First-principles data

hydroxylated α-Al2O3(0001), with 15.3 bridging OH per nm², band of the C-C stretch of CH bonded to two C and Hf (mixed with the bend of CH bonded to two C and Hf; C-C stretch of CH3 bonded to C; the highest in wavenumber of 4 such; one mode per cell) at the reacting site after the step O-H* + Hf(MeCp)2Me(OMe) → O-Hf(MeCp)2(OMe)* + CH4, 1.4 nm² cell; DFT-PBEsol (remark: such values missed their lab check in r2SCAN+rVV10; the product may have lower forms); harmonic wavenumber: 1497 cm-1
β-carborundum, B–B complex (B_Si–B_Si), 3C polytype, charge 0, Cs symmetry, local vibrational mode: the 3rd highest of 4, mostly of atoms other than the defect's B and B, in a phonon gap; DFT-r2SCAN (remark: its lab check passed, but had no case like this); harmonic wavenumber: 686 cm-1; harmonic wavenumber (¹⁰B in place of ¹¹B at both of the defect's B): 688 cm-1